DFT results

Formula & experiment & Method & Remark & Result \\
\hline
Fm-3m Al(110) on P63mc GaN(11-20), fit 2 & Al on GaN: Schottky barrier for electrons 0.8 eV (chemically cleaned, air-exposed surface, SXPS), Schottky barrier for holes 2.5 eV (p-type, chemically cleaned, air-exposed, SXPS) & r2SCAN+rVV10 with HSE06 band edges & this method failed a lab check: a barrier's change between two metals on one substrate & n-type barrier height 0.980 eV; p-type barrier height 2.22 eV \\
film of Pd$_{2}$Si on BAs(001) & - & r2SCAN with HSE06 band edges & this method failed a lab check: a barrier's change between two contacts on one III–V crystal; this method failed a lab check: a barrier's change between two nitrides or other such compounds on Si or Ge & n-type barrier height 1.54 eV; p-type barrier height 0.221 eV \\
Pt(001) on GeO2(110) (rutile structure) & - & r2SCAN+rVV10 with HSE06 band edges & - & n-type barrier height 1.02 eV \\
LiPd(10$\bar{1}$1) on cubic ZnS(110) & - & r2SCAN+rVV10 with HSE06 band edges & this method failed a lab check: a barrier's change between two metals on one substrate & n-type barrier height 1.49 eV; p-type barrier height 1.91 eV \\
R-3m PtCoO2(01-12) on P42/mnm SnO2(110), fit 3 & - & r2SCAN+rVV10 with HSE06 band edges & this method failed a lab check: a barrier's change between two metals on one substrate & n-type barrier height -0.0923 eV; p-type barrier height 2.95 eV \\
film of Sc$_{3}$Si$_{5}$ on ZnS(110) & - & r2SCAN with HSE06 band edges & this method failed a lab check: a barrier's change between two contacts on one III–V crystal; this method failed a lab check: a barrier's change between two nitrides or other such compounds on Si or Ge & n-type barrier height 0.883 eV; p-type barrier height 2.48 eV \\
Fddd TiSi2(001) on I-42m Ag2BaGeS4(110) & - & r2SCAN+rVV10 with HSE06 band edges & this method failed a lab check: a barrier's change between two metals on one substrate & n-type barrier height 0.657 eV; p-type barrier height 0.969 eV \\
Pm-3n V3Sn(100) on R-3c InF3(10-14) & - & r2SCAN+rVV10 with HSE06 band edges & this method failed a lab check: a barrier's change between two metals on one substrate & n-type barrier height 0.626 eV; p-type barrier height 5.81 eV \\
HoTl(110) on TiO$_{2}$(101) [I4$_{1}$/amd] & - & r2SCAN+rVV10 with HSE06 band edges & this method failed a lab check: a barrier's change between two metals on one substrate; 4f levels left out & n-type barrier height 0.0598 eV; p-type barrier height 3.53 eV \\
LaGa$_{2}$(0001) on cubic C(100), fit 4 & - & r2SCAN+rVV10 with HSE06 band edges & this method failed a lab check: a barrier's change between two metals on one substrate & n-type barrier height 4.45 eV; p-type barrier height 0.859 eV \\
film of Sc on BeTe(110) & - & r2SCAN with HSE06 band edges & this method failed a lab check: a barrier's change between two contacts on one III–V crystal; this method failed a lab check: a barrier's change between two nitrides or other such compounds on Si or Ge & n-type barrier height 1.17 eV; p-type barrier height 1.24 eV \\
Au(100) on SnF$_{4}$(001), fit 2 & - & r2SCAN+rVV10 with HSE06 band edges & this method failed a lab check: a barrier's change between two metals on one substrate & n-type barrier height -0.0496 eV; p-type barrier height 5.59 eV \\
SrHfO$_{3}$(001) covered by V(110) & - & r2SCAN+rVV10 with HSE06 band edges & - & n-type barrier height 1.06 eV \\
Al(100) on AgLaOS(102) & - & r2SCAN+rVV10 with HSE06 band edges & this method failed a lab check: a barrier's change between two metals on one substrate & n-type barrier height 0.663 eV; p-type barrier height 1.73 eV \\
film of IrSi on Si(111) & IrSi on Si: Schottky barrier for electrons 0.93 eV (n-type Si), Schottky barrier for holes 0.13 eV (p-type) & r2SCAN with HSE06 band edges & - & n-type barrier height 0.760 eV; p-type barrier height 0.359 eV \\
ZrTe$_{2}$(0001) on SnF$_{4}$(001) & - & r2SCAN+rVV10 with HSE06 band edges & this method failed a lab check: a barrier's change between two metals on one substrate & n-type barrier height 0.0376 eV; p-type barrier height 5.51 eV \\
Mo$_{2}$N(100) on hexagonal ZnS(10$\bar{1}$0) [4H polytype] & - & r2SCAN+rVV10 with HSE06 band edges & this method failed a lab check: a barrier's change between two metals on one substrate & n-type barrier height 1.72 eV; p-type barrier height 1.73 eV \\
P6/mmm TiB2(0001) on F-43m GaP(110) & - & r2SCAN+rVV10 with HSE06 band edges & this method failed a lab check: a barrier's change between two metals on one substrate & n-type barrier height 1.05 eV; p-type barrier height 1.16 eV \\
Ca-terminated CaZrO$_{3}$(010) covered by Ni(001) & - & r2SCAN+rVV10 with HSE06 band edges & - & n-type barrier height 2.24 eV \\
YGe(010) on MgCl$_{2}$(0001), fit 2 & - & r2SCAN+rVV10 with HSE06 band edges & this method failed a lab check: a barrier's change between two metals on one substrate & n-type barrier height 0.0242 eV; p-type barrier height 6.98 eV \\
FeCo(110) on SrTiO$_{3}$(110) & - & r2SCAN+rVV10 with HSE06 band edges & this method failed a lab check: a barrier's change between two metals on one substrate & n-type barrier height 0.133 eV; p-type barrier height 3.20 eV \\
film of Gd on GaP(110) & - & r2SCAN with HSE06 band edges & this method failed a lab check: a barrier's change between two contacts on one III–V crystal; this method failed a lab check: a barrier's change between two nitrides or other such compounds on Si or Ge; 4f levels left out & n-type barrier height 0.987 eV; p-type barrier height 1.25 eV \\
ML Sb$_{2}$Te$_{3}$/NbC(100) interface & - & r2SCAN+rVV10 with HSE06 band edges & the sheet didn't stay whole; this method failed a lab check: a barrier's change between two contacts, against spectra & n-type barrier height -0.356 eV; p-type barrier height 1.09 eV \\
ML SnSe/TiC(100) interface & - & r2SCAN+rVV10 with HSE06 band edges & this method failed a lab check: a barrier's change between two contacts, against spectra & n-type barrier height 0.909 eV; p-type barrier height 0.637 eV \\
P21/c MoO2(10-1) on Fm-3m Na2Te(110), fit 2 & - & r2SCAN+rVV10 with HSE06 band edges & this method failed a lab check: a barrier's change between two metals on one substrate & n-type barrier height 2.52 eV; p-type barrier height 0.200 eV \\
V$_{3}$Si(100) on MgO(100) & - & r2SCAN+rVV10 with HSE06 band edges & this method failed a lab check: a barrier's change between two metals on one substrate & n-type barrier height 2.58 eV; p-type barrier height 4.12 eV \\
Ta$_{3}$S$_{2}$(010) on cubic ZnS(110) & - & r2SCAN+rVV10 with HSE06 band edges & this method failed a lab check: a barrier's change between two metals on one substrate & n-type barrier height 1.59 eV; p-type barrier height 1.81 eV \\
Cmcm Pd3Te2(110) on R3m MoS2(0001) & - & r2SCAN+rVV10 with HSE06 band edges & this method failed a lab check: a barrier's change between two metals on one substrate & n-type barrier height 0.487 eV; p-type barrier height 0.924 eV \\
HfSiO$_{4}$(100) covered by W(110) & - & r2SCAN+rVV10 with HSE06 band edges & - & n-type barrier height 2.53 eV \\
ZrSi$_{2}$(010) on LiCl(100) & - & r2SCAN+rVV10 with HSE06 band edges & this method failed a lab check: a barrier's change between two metals on one substrate & n-type barrier height 2.58 eV; p-type barrier height 5.32 eV \\
Cu(100) on CaSnF$_{6}$(11$\bar{2}$0) & - & r2SCAN+rVV10 with HSE06 band edges & this method failed a lab check: a barrier's change between two metals on one substrate & n-type barrier height 0.793 eV; p-type barrier height 7.18 eV \\
Ag(111) on hexagonal GaN(11$\bar{2}$0) & Ag on GaN: Schottky barrier for electrons 0.82 eV (n-type, I-V) & r2SCAN+rVV10 with HSE06 band edges & this method failed a lab check: a barrier's change between two metals on one substrate & n-type barrier height 1.07 eV; p-type barrier height 2.12 eV \\